Ti at the Σ11 (332)[1-10] symmetric tilt grain boundary in fcc Cu, one solute atom per 1.20 nm²; DFT-r2SCAN (remark: not checked against measurements); surface segregation energy from a substitutional site in bulk Cu, solute left at its as-cleaved site (negative if bound): 0.12 eV
Ni segregant at the coincidence interface between Cu(111) and β-Si$_{3}$N$_{4}$(0001), A = 0.50 nm² per solute, coincidence lattice of 9:1 surface meshes, azimuthal rotation 0°, Si$_{3}$N$_{4}$ strained by -0.3% and -0.3%; DFT-r2SCAN (remark: not checked against measurements; an idealized interface, with no sites tried inside the Si3N4; the conductor would break within itself first; the fracture surfaces are metastable); free-surface segregation energy of a solute from a substitutional site in bulk Cu to the Cu fracture surface (negative if bound): 0.00 eV